Simulation summary

Formula & Space group & Functional & Remark & Result \\
\hline
monoclinic Ag1 As1 O1 S1 & P21 & r2SCAN meta-GGA & - & band gap pressure coefficient -184 meV/GPa; calculated volume deformation potential of the band gap a_V 2.93 eV; bulk modulus of elasticity 15.9 GPa \\
monoclinic intermetallic Fr2Tl3Pb & C2/c & r2SCAN meta-GGA & - & closest Tl–Pb contact distance 3.20 Å; shortest Tl–Tl distance 3.24 Å; closest Fr–Tl contact distance 4.00 Å \\
orthorhombic MoFeB (molybdenum iron boride) & Pnma & r2SCAN meta-GGA & - & density of states at the Fermi level 0.50 per eV per atom \\
orthorhombic AgAu6Sb (silver gold antimonide) & Fmmm & r2SCAN meta-GGA & - & average interband dielectric loss factor ε″ over the 800–2500 nm band 51 \\
tetragonal intermetallic ScTiCu4Al2 & I41/amd & r2SCAN meta-GGA & - & imaginary dielectric function ε_2 (interband only) at 3 eV 9.7; imaginary dielectric function ε_2 (interband only) at 5 eV 13 \\
tetragonal LaIrPdAs2 (lanthanum iridium palladium arsenide) & P4/nmm & r2SCAN meta-GGA & metallic, and in good metals electrons carry most of the heat & Pugh's ductility index (B/G) 2.66; longitudinal wave speed c_L 4.53 km/s; transverse sound velocity 2.27 km/s; mean sound velocity v_m 2.54 km/s; T_Debye 283 K; amorphous limit of the lattice thermal conductivity 0.70 W m⁻¹ K⁻¹ \\
Sr2InWO6 & P21/c & r2SCAN+U & - & T_C 6.1 K; mean-field estimate of the ordering temperature 8.0 K; asymptotic Curie temperature 8.0 K; bandwidth of spin-wave excitations 6.9 meV; spin-wave stiffness 21 meV Å²; A_ex 0.06 pJ/m \\
orthorhombic Sr2ZnO3 (strontium zinc oxide) & Immm & r2SCAN meta-GGA & - & zinc 3d occupation number per atom 9.9; mean energy of the filled zinc 3d states measured from the valence band edge -5.99 eV; oxygen 2p occupation number per atom 5.4; mean energy of the filled oxygen 2p states measured from the valence band edge -2.16 eV \\
triclinic C6H18B10O2 & P-1 & r2SCAN+rVV10 shifted to the HSE06 gap & - & refractive index n at 41° from [100] (λ = 589 nm) 1.70; 589 nm refractive index for polarization 38° off the c-axis 1.73; principal refractive index at 589 nm (49° from b) 1.74 \\
tetragonal SmCo2Ge2 (samarium cobalt germanide) & I4/mmm & r2SCAN meta-GGA & - & elastic shear modulus 73.4 GPa; E 182 GPa; Poisson ratio 0.24; mass density 8.44 g/cm^3; bulk modulus of elasticity 118 GPa; universal elastic anisotropy index 0.17 \\
monoclinic C11H9N3O2 & P21 & r2SCAN+rVV10 & - & electron DOS mass m_de 15 m0; conduction-band effective DOS at 300 K 1.5e+21 cm^-3; energy separation between the two lowest conduction bands 0.00 eV; hole effective mass m_h* 4.8 m0; valence-band density-of-states effective mass 6.9 m0; valence-band effective DOS at 300 K 4.6e+20 cm^-3 \\
LiCr5S8 & Cm & r2SCAN meta-GGA & - & mean atomic volume 18.8 Å³ per atom \\